We ran r2SCAN+rVV10 on AuZn(110)/TiSi2(021) (Cmcm) and found that its ideal work of separation (W_sep) is 2.02 J m-2, its shortest nearest-neighbour distance across the interface is 2.36 Å and its contact potential across the interface is 0.103 eV.
We ran r2SCAN+rVV10 on Cmcm NaAlF4(010) on Immm Rb2PtS2(001), fit 2 and found that its ideal work of separation (W_sep) is 0.472 J m-2, its shortest nearest-neighbour distance across the interface is 2.71 Å and its interface dipole is 1.17 eV.
We ran r2SCAN+rVV10 on Fm-3m Al(100) on I-42d CuBS2(110) (remark: this method failed a lab check: work of separation) and found that its ideal work of separation (W_sep) is 0.766 J m-2.
We ran r2SCAN+rVV10 on Pd(001)/Bi2O3(010) (bismite type) (remark: this method failed a lab check: a work of adhesion's change between two substrates) and found that its separation work is 1.12 J m-2, its work of adhesion (limited to the metal's work of cohesion) is 1.12 J m-2 and its Young–Dupré contact angle is 118 °.
We ran r2SCAN+rVV10 on Cu(111)/CuInS2(101) (remark: this method failed a lab check: work of separation) and found that its ideal work of separation (W_sep) is 1.53 J m-2.
We ran r2SCAN+rVV10 on Sn(100)/Sb2Te3(0001) (remark: this method failed a lab check: work of separation) and found that its ideal work of separation (W_sep) is 0.430 J m-2.
When CuAlSe2(101)/rhombohedral GeTe(11-20) is calculated with r2SCAN+rVV10, the ideal work of separation (W_sep) is 0.508 J m-2, the shortest nearest-neighbour distance across the interface is 2.44 Å and the interface dipole is 0.114 eV.
We ran r2SCAN+rVV10 on Pt(100)/HfN(100) and found that its ideal work of separation (W_sep) is 4.38 J m-2, its shortest nearest-neighbour distance across the interface is 2.23 Å and its contact potential across the interface is 3.65 eV.
When In(110)/MoP2(111), lattice match 2 is calculated with r2SCAN+rVV10, the ideal work of separation (W_sep) is 1.58 J m-2, the shortest nearest-neighbour distance across the interface is 2.59 Å and the contact potential across the interface is -0.710 eV.
We ran r2SCAN+rVV10 on SrTiO3(100)/Cu2ZnSnS4(001), lattice match 2 and found that its ideal work of separation (W_sep) is 1.33 J m-2, its shortest nearest-neighbour distance across the interface is 2.00 Å and its interface dipole is -0.187 eV.
When P-4m2 Ga2AsP(100) [zincblende (110)] on Fm-3m CaS(100) is calculated with r2SCAN+rVV10, the ideal work of separation (W_sep) is 0.360 J m-2, the shortest nearest-neighbour distance across the interface is 2.49 Å and the interface dipole is 1.16 eV.
When Se(10-10)/Bi2O2Se(112) is calculated with r2SCAN+rVV10, the ideal work of separation (W_sep) is 0.363 J m-2, the shortest nearest-neighbour distance across the interface is 2.95 Å and the interface dipole is 0.220 eV.
We ran r2SCAN+rVV10 on P43212 ZnP2(001) on Immm LiC(011) and found that its ideal work of separation (W_sep) is 0.703 J m-2, its shortest nearest-neighbour distance across the interface is 2.05 Å and its interface dipole is 1.93 eV.
When Sc2O3(100)/SnTe(100) is calculated with r2SCAN+rVV10, the ideal work of separation (W_sep) is 1.11 J m-2, the shortest nearest-neighbour distance across the interface is 2.09 Å and the interface dipole is -1.48 eV.
We ran r2SCAN+rVV10 on YSb(100)/PtSi(011) and found that its ideal work of separation (W_sep) is 1.39 J m-2, its shortest nearest-neighbour distance across the interface is 2.53 Å and its contact potential across the interface is -0.948 eV.
We ran r2SCAN+rVV10 on TaB(010)/bcc W(100), lattice match 4 and found that its ideal work of separation (W_sep) is 5.75 J m-2, its shortest nearest-neighbour distance across the interface is 2.15 Å and its contact potential across the interface is 0.520 eV.
When NdRhO3(011)/ZrSiO4(110) is calculated with r2SCAN+rVV10, the ideal work of separation (W_sep) is 1.86 J m-2, the shortest nearest-neighbour distance across the interface is 1.98 Å and the interface dipole is -1.11 eV.
When KLaO2(10-14)/MgH2(100), lattice match 2 is calculated with r2SCAN+rVV10, the ideal work of separation (W_sep) is 0.476 J m-2, the shortest nearest-neighbour distance across the interface is 1.93 Å and the interface dipole is -1.41 eV.
When Au(111) on BaWO4(001) (scheelite structure) is calculated with r2SCAN+rVV10 (remark: this method failed a lab check: a work of adhesion's change between two substrates), the separation work is 0.490 J m-2, the work of adhesion (limited to the metal's work of cohesion) is 0.492 J m-2 and the Young–Dupré contact angle is 127 °.
When InSb(111)A/hexagonal MoS2(0001) is calculated with r2SCAN+rVV10, the ideal work of separation (W_sep) is 0.333 J m-2 and the shortest nearest-neighbour distance across the interface is 3.20 Å.
When PrMg(110)/WSi2(110) is calculated with r2SCAN+rVV10, the ideal work of separation (W_sep) is 2.84 J m-2, the shortest nearest-neighbour distance across the interface is 2.70 Å and the contact potential across the interface is -0.816 eV.
We ran r2SCAN+rVV10 on Pnma NiSi(001) on C2/c CaGa4O7(110) (remark: this method failed a lab check: work of separation) and found that its ideal work of separation (W_sep) is 1.96 J m-2.
When CaCd2P2(0001)/ZnGeO3(0001) is calculated with r2SCAN+rVV10, the ideal work of separation (W_sep) is 1.03 J m-2, the shortest nearest-neighbour distance across the interface is 2.42 Å and the interface dipole is -0.599 eV.
We ran r2SCAN+rVV10 on SnWO4(100)/monoclinic HfZrO4(10-2) [ferroelectric hafnia (210)], lattice match 4 and found that its ideal work of separation (W_sep) is 1.36 J m-2, its shortest nearest-neighbour distance across the interface is 2.09 Å and its interface dipole is 1.14 eV.